Simulation summary

dissociation of RuH2(PF3)4* into RuH(PF3)4* and H* on the Al-terminated RuAl(100) surface precovered with 14.9 Al atoms/nm², surface cell area 1.61 nm²; optB88-vdW//rev-vdW-DF2 (remark: the same calculation in rev-vdW-DF2 missed its lab check on clean surfaces' barriers; the layer is metastable); energy barrier for the surface reaction from the adsorbed initial state: 0.28 eV; saddle-point energy with respect to the gaseous reactant: -0.56 eV
the reaction CH3CH2CH2* → CH3CHCH2* + H* on Ir(100); optB88-vdW//rev-vdW-DF2 (remark: the same calculation in rev-vdW-DF2 missed its lab check); energy barrier for the surface reaction from the adsorbed initial state: 0.28 eV